| formula | symmetry | method | remark | result |
|---|---|---|---|---|
| FePt$_2$ | No. 71 | PBEsol | - | density of states within about 0.2 eV of the Fermi level 0.871 states/eV per atom; mean Fermi velocity 3.953 10⁵ m/s; spin polarisation near the Fermi level -1.59 %; largest spin moment on one atom 3.006 μB |
| SrPdMnSiGe | No. 5 | optB86b-vdW | doubtful: it includes the strain energy of another functional's geometry | energy of mixing from SrPdMnGe2 and SrPdMnSi2 in the I-4m2 structure 0.842 meV/atom |